rev-vdW-DF2//r2SCAN+rVV10 gives the reaction Al* + Hhfac(g) → Al(hfac)* + H* (on O) at a top Al atom (originally bonded to 3 O) on bare amorphous Al2O3 (1.11 nm² cell) (remark: not checked against measurements; one patch of a glass that a learned potential made) a reaction energy of ligand uptake of -2.87 eV.
rev-vdW-DF2//r2SCAN+rVV10 gives the reaction Zr* + F* + SiI4(g) → ZrI* + SiFI3(g) at a top Zr atom (originally bonded to 6 F) on β-ZrF4(100) surface (1.54 nm^2 surface supercell) (remark: not checked against measurements) a reaction energy of ligand uptake of -0.09 eV.
rev-vdW-DF2//r2SCAN+rVV10 gives the reaction Zr(OCH3)* + F* + Si(CH3)3(OCH3)(g) → Zr(OCH3)2* + SiF(CH3)3(g) at a top Zr atom (originally bonded to already come out onto the surface, 6.4 Å from its site, and has 6 F) on fluorinated (-111) surface of monoclinic ZrO2 with 18.0 F atoms per nm² (with surface reconstruction, 1.33 nm² surface cell) (remark: not checked against measurements; includes a rearrangement of the surface; the surface has many rebuilt forms, and lower ones may exist; the surface is metastable, as it has a lower form) a reaction energy of ligand uptake of -0.53 eV.
HSE06-D3(BJ)//r2SCAN+rVV10 predicts that the reaction Al* + F* + Al(CH3)3(g) → Al(CH3)* + AlF(CH3)2(g) at a top Al atom (originally bonded to 5 F) on alpha-AlF3 (01-12), 5-fold coordinated site (1.92 nm^2 surface supercell) (remark: not checked against measurements; a state may be metastable) has a reaction energy of ligand uptake of 0.72 eV.
HSE06-D3(BJ)//r2SCAN+rVV10 gives the reaction Hf(py)* + pyridine(g) → Hf(py)2* (py = pyridine) at a top Hf atom (originally bonded to 5 F and 1 O) on non-crystalline HfO2 with 6.7 F atoms per square nanometre (1.19 nm^2 surface supercell) (remark: not checked against measurements; a state may be metastable; one patch of a glass that a learned potential made; the surface is metastable, as it has a lower form) a reaction energy of ligand uptake of -1.20 eV.
r2SCAN+rVV10 predicts that the reaction Ga* + PEt3(g) → Ga(PEt3)* at a top Ga atom (originally bonded to 3 F and 2 O) on fluorinated β-Ga2O3(010), with 11.6 F per nm² (1.37 nm² cell) (remark: not checked against measurements; the surface is metastable, as it has a lower form) has a reaction energy of ligand uptake of -2.67 eV.
ωB97M-V//r2SCAN+rVV10 gives the reaction Hf(NH3)* + NH3(g) → Hf(NH3)2* at the added Hf atom (originally bonded to 6 F) on HfF4(100) with one added HfF4 unit (1.52 nm² cell) (remark: not checked against measurements) a reaction energy of ligand uptake of -1.63 eV.
r2SCAN+rVV10 gives the reaction La* + F* + HNMe2(g) → La(NMe2)* + HF(g) at a top La atom (originally bonded to 9 F) on LaF3 surface with (0001) orientation (1.33 nm^2 surface supercell) (remark: not checked against measurements) a reaction energy of ligand uptake of 1.81 eV.